r2SCAN meta-GGA gives KBe2PH2 (Cmcm) a m*_h,a of 0.53 m0, a m_h* along c of 1.5 m0 and a m_h* (∥ b) of 3.3 m0.
r2SCAN+rVV10 gives NiGa2S4 (P-3m1, trigonal) a basal-plane hole effective mass of 0.72 m0.
r2SCAN+rVV10 gives RaPbCl4 (P4/mmm, tetragonal) a basal-plane hole effective mass of 1.4 m0 and a m_h* along c of 2.2 m0.
r2SCAN meta-GGA gives Ca4Ta2O9 (P63/m, hexagonal) a basal-plane hole effective mass of 3.8 m0 and a m_h* along c of 21 m0.
r2SCAN meta-GGA predicts that Cd3PtO2(BO3)2 (C2/m) has a m_h* (∥ b) of 1.6 m0, a m_h* along c of 3.4 m0 and a hole effective mass perpendicular to the bc plane of 27 m0.
r2SCAN meta-GGA predicts that Rb3Tl3CdF8 (R-3m, rhombohedral) has a basal-plane hole effective mass of 12 m0 and a m_h* along c of 20 m0.
r2SCAN meta-GGA predicts that AgZn2WO6 (P21/c, monoclinic) has a m_h* (∥ b) of 1.8 m0, a hole effective mass at 5 degrees from the crystallographic a direction of 7.0 m0 and a hole effective mass m_h* at 5° from the (001) normal of 15 m0.
r2SCAN meta-GGA predicts that LuAlO3 (R-3c, rhombohedral) has a basal-plane hole effective mass of 3.3 m0 and a m_h* along c of 0.50 m0.
r2SCAN meta-GGA gives Cu2(HF)2(HF2)F2 (C2/c, monoclinic) a hole effective mass m_h* at 19° from the (001) normal of 13 m0.
r2SCAN meta-GGA predicts that KNiPaS4 (P-1) has a hole effective mass at 14° from the b axis of 1.3 m0 and a hole effective mass at 24 degrees from the crystallographic a direction of 4.4 m0.
r2SCAN+rVV10 gives CsSrBrCl2 (P4/mmm, tetragonal) a basal-plane hole effective mass of 4.2 m0 and a m_h* along c of 1.4 m0.
r2SCAN meta-GGA gives CsBiO2 (C2/c) an effective hole mass along a direction tilted 16° from the c axis of 1.3 m0, a m_h* (∥ b) of 5.5 m0 and a m* of holes at 16° from the normal to (100) of 12 m0.
r2SCAN+rVV10 gives CrGeSe3 (R-3, rhombohedral) a basal-plane hole effective mass of 2.0 m0 and a m_h* along c of 3.8 m0.
r2SCAN+rVV10 gives K2MgSnTe4 (I-42m, tetragonal) a basal-plane hole effective mass of 0.59 m0 and a m_h* along c of 1.3 m0.
r2SCAN+rVV10 predicts that C15H11NS (Cmc21, orthorhombic) has a m_h* (∥ b) of 1.6 m0, a m_h* along c of 1.8 m0 and a m*_h,a of 5.2 m0.
r2SCAN meta-GGA predicts that RbPuF5 (C2/c) has a m_h* along c of 26 m0.
r2SCAN+rVV10 gives CuAl2Se3I (Cm, monoclinic) a m_h* (∥ b) of 0.49 m0, an effective hole mass along a direction tilted 11° from the c axis of 2.3 m0 and a m* of holes at 11° from the normal to (100) of 9.7 m0.
r2SCAN+rVV10 gives C16H14N4O4 (P-1, triclinic) a hole effective mass at 5 degrees from the crystallographic a direction of 7.4 m0.
r2SCAN+rVV10 predicts that RbAgZrSe3 (P21/m) has a m_h* (∥ b) of 0.33 m0, a m*_h (∥ [101]) of 1.1 m0 and a m*_h (8° off [10−1]) of 15 m0.
r2SCAN meta-GGA predicts that Th2SbON (I-4m2, tetragonal) has a basal-plane hole effective mass of 0.24 m0 and a m_h* along c of 1.4 m0.
r2SCAN+rVV10 predicts that W2MoTe2Se4 (P3m1, trigonal) has a basal-plane hole effective mass of 0.58 m0.
r2SCAN+rVV10 gives C6H8N6 (C2/c) a hole effective mass perpendicular to the bc plane of 1.4 m0, a m_h* (∥ b) of 6.5 m0 and a m_h* along c of 10 m0.
r2SCAN+rVV10 predicts that GaUI4 (C2/m) has a m_h* (∥ b) of 2.7 m0 and an effective hole mass along a direction tilted 3° from the c axis of 24 m0.
r2SCAN+rVV10 predicts that CsAgLaBr6 (C2, monoclinic) has a m_h* (∥ b) of 13 m0 and a m*_h (∥ [101]) of 28 m0.